Relaxed structures from a DFT study of these cases, among others:
- the reaction N(surface) + 3 HF(g) → 3 F(surface) + NH3(g) on initially bare NbN(100), after replacing 1.3 N per nm² by 3 F each
- the reaction N(surface) + 3/2 F2(g) → 3 F(surface) + 1/2 N2(g) on initially bare NbN(100), after replacing 1.3 N per nm² by 3 F each
- the removal of one surface atom as NbF(g) on initially bare NbN(100), after replacing 1.3 N per nm² by 3 F each
- the removal of one surface atom as Nb(g) on bare NbN(100)
- the reaction N(surface) + 3 HF(g) → 3 F(surface) + NH3(g) on initially bare NbN(100), after replacing 2.6 N per nm² by 3 F each
- the reaction N(surface) + 3/2 F2(g) → 3 F(surface) + 1/2 N2(g) on initially bare NbN(100), after replacing 2.6 N per nm² by 3 F each
- the removal of one surface atom as NbF(g) on initially bare NbN(100), after replacing 2.6 N per nm² by 3 F each
- the removal of one surface atom as NbF5(g) on initially bare NbN(100), after replacing 2.6 N per nm² by 3 F each

They can include metastable forms and reference structures, such as a clean host or a free molecule. Learned potentials proposed many of the starting structures, and made any amorphous part.

The surface at one coverage (F3N31Nb32), relaxed in r2SCAN+rVV10 with the first 32 atoms held:
66
Lattice="8.8053 0 0 0 8.8053 0 0 0 26" pbc="T T F"
N 0 0 2
Nb 2.201 0 2
N 4.403 0 2
Nb 6.604 0 2
Nb 0 2.201 2
N 2.201 2.201 2
Nb 4.403 2.201 2
N 6.604 2.201 2
N 0 4.403 2
Nb 2.201 4.403 2
N 4.403 4.403 2
Nb 6.604 4.403 2
Nb 0 6.604 2
N 2.201 6.604 2
Nb 4.403 6.604 2
N 6.604 6.604 2
Nb 0 0 4.201
N 2.201 0 4.201
Nb 4.403 0 4.201
N 6.604 0 4.201
N 0 2.201 4.201
Nb 2.201 2.201 4.201
N 4.403 2.201 4.201
Nb 6.604 2.201 4.201
Nb 0 4.403 4.201
N 2.201 4.403 4.201
Nb 4.403 4.403 4.201
N 6.604 4.403 4.201
N 0 6.604 4.201
Nb 2.201 6.604 4.201
N 4.403 6.604 4.201
Nb 6.604 6.604 4.201
Nb 6.455 0.022 6.407
N 0.016 0.102 6.429
Nb 4.452 2.039 6.413
N 2.29 2.127 6.358
N 6.668 2.204 6.445
Nb 2.09 4.304 6.44
N 8.701 4.562 6.402
N 2.205 6.547 6.438
N 6.614 6.593 6.422
Nb 4.384 6.753 6.411
Nb 2.374 8.772 6.424
Nb 0.107 2.364 6.479
N 4.35 4.386 6.454
Nb 6.524 4.361 6.607
Nb 0.046 6.716 6.577
Nb 2.144 2.213 8.428
Nb 4.399 8.799 8.449
Nb 8.72 4.378 8.484
N 4.423 6.605 8.548
Nb 6.659 6.558 8.483
Nb 0.031 8.713 8.468
N 4.367 2.198 8.598
N 2.151 4.407 8.576
N 6.606 8.786 8.566
N 2.206 0.051 8.665
N 8.79 2.188 8.676
Nb 6.557 2.327 8.689
Nb 4.496 4.37 8.688
Nb 2.062 6.687 8.678
N 6.632 4.473 8.898
N 8.749 6.55 8.852
F 6.558 2.087 10.579
F 4.291 4.379 10.57
F 2.244 6.672 10.573

The surface at one coverage (F6N30Nb32), relaxed in r2SCAN+rVV10 with the first 32 atoms held:
68
Lattice="8.8053 0 0 0 8.8053 0 0 0 26" pbc="T T F"
N 0 0 2
Nb 2.201 0 2
N 4.403 0 2
Nb 6.604 0 2
Nb 0 2.201 2
N 2.201 2.201 2
Nb 4.403 2.201 2
N 6.604 2.201 2
N 0 4.403 2
Nb 2.201 4.403 2
N 4.403 4.403 2
Nb 6.604 4.403 2
Nb 0 6.604 2
N 2.201 6.604 2
Nb 4.403 6.604 2
N 6.604 6.604 2
Nb 0 0 4.201
N 2.201 0 4.201
Nb 4.403 0 4.201
N 6.604 0 4.201
N 0 2.201 4.201
Nb 2.201 2.201 4.201
N 4.403 2.201 4.201
Nb 6.604 2.201 4.201
Nb 0 4.403 4.201
N 2.201 4.403 4.201
Nb 4.403 4.403 4.201
N 6.604 4.403 4.201
N 0 6.604 4.201
Nb 2.201 6.604 4.201
N 4.403 6.604 4.201
Nb 6.604 6.604 4.201
N 0.013 0.036 6.431
N 2.263 2.127 6.439
N 6.663 2.198 6.429
Nb 0.093 2.304 6.389
Nb 2.094 4.286 6.387
N 4.36 4.398 6.442
N 8.72 4.507 6.434
N 2.194 6.555 6.447
N 6.599 6.592 6.431
Nb 4.385 6.751 6.408
Nb 2.365 8.789 6.407
Nb 6.452 8.791 6.387
Nb 4.439 2.046 6.46
Nb 6.559 4.407 6.625
Nb 0.02 6.665 6.625
N 6.629 0.052 8.537
N 0.075 2.161 8.464
Nb 6.569 2.269 8.519
N 2.15 4.387 8.548
Nb 8.789 4.391 8.541
N 4.379 6.615 8.526
Nb 4.405 8.793 8.451
N 2.209 8.788 8.59
Nb 2.346 2.207 8.672
N 4.466 2.207 8.722
Nb 4.319 4.426 8.651
Nb 2.065 6.636 8.688
Nb 6.687 6.717 8.672
Nb 0.019 8.708 8.677
N 8.757 6.521 8.909
F 7.338 3.661 9.916
F 8.73 0.132 10.54
F 2.192 2.205 10.544
F 4.654 4.447 10.48
F 6.447 6.538 10.52
F 2.294 6.557 10.556

The surface at one coverage (F12N28Nb32), relaxed in r2SCAN+rVV10 with the first 32 atoms held:
72
Lattice="8.8053 0 0 0 8.8053 0 0 0 26" pbc="T T F"
N 0 0 2
Nb 2.201 0 2
N 4.403 0 2
Nb 6.604 0 2
Nb 0 2.201 2
N 2.201 2.201 2
Nb 4.403 2.201 2
N 6.604 2.201 2
N 0 4.403 2
Nb 2.201 4.403 2
N 4.403 4.403 2
Nb 6.604 4.403 2
Nb 0 6.604 2
N 2.201 6.604 2
Nb 4.403 6.604 2
N 6.604 6.604 2
Nb 0 0 4.201
N 2.201 0 4.201
Nb 4.403 0 4.201
N 6.604 0 4.201
N 0 2.201 4.201
Nb 2.201 2.201 4.201
N 4.403 2.201 4.201
Nb 6.604 2.201 4.201
Nb 0 4.403 4.201
N 2.201 4.403 4.201
Nb 4.403 4.403 4.201
N 6.604 4.403 4.201
N 0 6.604 4.201
Nb 2.201 6.604 4.201
N 4.403 6.604 4.201
Nb 6.604 6.604 4.201
Nb 6.698 0.013 6.312
N 0.023 4.399 6.325
Nb 2.296 4.415 6.312
N 4.425 8.802 6.325
Nb 2.184 0.002 6.441
N 2.171 2.212 6.415
N 6.568 2.191 6.428
Nb 6.587 4.404 6.441
N 2.166 6.593 6.428
N 6.574 6.615 6.415
Nb 8.782 2.122 6.513
Nb 4.35 2.238 6.453
Nb 4.379 6.525 6.513
Nb 8.752 6.64 6.453
Nb 0.016 0.018 8.456
Nb 2.275 1.958 8.533
Nb 6.327 2.494 8.525
Nb 4.419 4.421 8.456
Nb 6.677 6.361 8.533
Nb 1.924 6.897 8.525
N 2.177 0.044 8.648
F 6.571 0.091 8.572
N 8.739 2.228 8.634
N 4.283 2.263 8.622
N 6.58 4.447 8.648
F 2.168 4.493 8.572
N 4.337 6.63 8.634
N 8.685 6.666 8.622
F 8.669 0.346 10.57
F 1.95 2.276 10.64
F 6.734 2.265 10.608
Nb 8.75 2.405 10.642
F 4.266 4.748 10.57
F 2.33 6.666 10.608
F 6.353 6.678 10.64
Nb 4.347 6.806 10.642
F 8.786 4.25 10.747
F 4.383 8.652 10.747
F 8.7 2.112 12.492
F 4.298 6.514 12.492

The surface at one coverage (F18N26Nb32), relaxed in r2SCAN+rVV10 with the first 32 atoms held:
76
Lattice="8.8053 0 0 0 8.8053 0 0 0 26" pbc="T T F"
N 0 0 2
Nb 2.201 0 2
N 4.403 0 2
Nb 6.604 0 2
Nb 0 2.201 2
N 2.201 2.201 2
Nb 4.403 2.201 2
N 6.604 2.201 2
N 0 4.403 2
Nb 2.201 4.403 2
N 4.403 4.403 2
Nb 6.604 4.403 2
Nb 0 6.604 2
N 2.201 6.604 2
Nb 4.403 6.604 2
N 6.604 6.604 2
Nb 0 0 4.201
N 2.201 0 4.201
Nb 4.403 0 4.201
N 6.604 0 4.201
N 0 2.201 4.201
Nb 2.201 2.201 4.201
N 4.403 2.201 4.201
Nb 6.604 2.201 4.201
Nb 0 4.403 4.201
N 2.201 4.403 4.201
Nb 4.403 4.403 4.201
N 6.604 4.403 4.201
N 0 6.604 4.201
Nb 2.201 6.604 4.201
N 4.403 6.604 4.201
Nb 6.604 6.604 4.201
F 4.449 0.049 6.239
F 6.557 2.152 6.239
F 0.012 0.002 6.275
F 2.189 2.199 6.275
F 0.009 4.395 6.264
F 4.381 4.388 6.251
F 2.192 6.611 6.264
F 6.625 6.619 6.251
Nb 6.63 2.262 8.288
N 6.562 4.391 8.276
N 4.445 6.616 8.276
Nb 4.376 8.745 8.288
N 6.644 0.009 8.371
N 4.362 2.192 8.371
N 8.757 2.205 8.378
N 2.162 4.392 8.37
Nb 8.781 4.413 8.411
Nb 4.335 4.453 8.414
N 0.039 6.614 8.37
Nb 2.226 6.593 8.411
Nb 6.672 6.553 8.414
N 2.25 8.801 8.378
Nb 0.079 0.014 8.461
Nb 2.122 2.188 8.461
N 6.408 2.206 10.276
N 4.598 8.8 10.275
Nb 6.51 4.376 10.418
Nb 4.497 6.631 10.418
Nb 4.244 2.219 10.485
Nb 8.611 2.327 10.543
Nb 2.095 4.361 10.471
Nb 0.106 6.646 10.471
Nb 2.396 8.68 10.543
Nb 6.762 8.788 10.485
F 1.212 2.936 11.821
F 3.644 3.688 11.8
F 5.503 5.503 11.83
F 7.363 7.319 11.8
F 0.989 8.071 11.821
F 1.101 5.503 11.908
F 7.855 0.953 11.958
F 3.152 1.248 11.958
F 7.616 3.706 11.978
F 3.391 7.301 11.978

The surface at one coverage (F24N24Nb32), relaxed in r2SCAN+rVV10 with the first 32 atoms held:
80
Lattice="8.8053 0 0 0 8.8053 0 0 0 26" pbc="T T F"
N 0 0 2
Nb 2.201 0 2
N 4.403 0 2
Nb 6.604 0 2
Nb 0 2.201 2
N 2.201 2.201 2
Nb 4.403 2.201 2
N 6.604 2.201 2
N 0 4.403 2
Nb 2.201 4.403 2
N 4.403 4.403 2
Nb 6.604 4.403 2
Nb 0 6.604 2
N 2.201 6.604 2
Nb 4.403 6.604 2
N 6.604 6.604 2
Nb 0 0 4.201
N 2.201 0 4.201
Nb 4.403 0 4.201
N 6.604 0 4.201
N 0 2.201 4.201
Nb 2.201 2.201 4.201
N 4.403 2.201 4.201
Nb 6.604 2.201 4.201
Nb 0 4.403 4.201
N 2.201 4.403 4.201
Nb 4.403 4.403 4.201
N 6.604 4.403 4.201
N 0 6.604 4.201
Nb 2.201 6.604 4.201
N 4.403 6.604 4.201
Nb 6.604 6.604 4.201
F 2.36 6.446 6.238
F 8.683 0.122 6.328
F 6.687 2.119 6.275
F 2.088 2.288 6.292
F 0.083 4.257 6.251
F 4.296 4.507 6.294
F 6.518 6.717 6.292
F 4.547 8.722 6.252
F 0.135 6.516 7.47
F 2.289 8.672 7.471
F 4.417 2.203 7.579
F 6.598 4.388 7.579
Nb 4.277 0.037 8.329
N 6.401 0.149 8.309
Nb 1.99 2.44 8.345
N 8.658 2.404 8.31
Nb 8.768 4.528 8.328
N 2.1 4.551 8.269
Nb 2.126 6.679 8.33
N 4.254 6.704 8.269
Nb 6.364 6.818 8.346
Nb 8.511 0.295 8.421
Nb 6.512 2.294 8.372
Nb 4.26 4.54 8.394
N 3.045 1.19 9.473
N 7.611 5.757 9.47
N 0.895 7.909 9.486
N 5.37 3.431 9.696
Nb 2.114 4.599 10.419
Nb 4.21 6.69 10.418
Nb 6.267 0.166 10.48
Nb 8.64 2.543 10.48
Nb 4.076 2.295 10.696
Nb 6.509 4.725 10.694
Nb 1.656 0.464 10.756
Nb 8.341 7.143 10.755
F 2.743 6.063 11.737
F 0.825 3.908 11.807
F 4.902 7.978 11.806
F 5.562 1.572 11.892
F 7.233 3.242 11.892
F 3.359 3.652 11.961
F 5.152 5.441 11.959
F 3.066 1.063 12.097
F 0.471 1.436 12.108
F 7.736 5.737 12.096
F 1.017 7.786 12.068
F 7.372 8.332 12.108
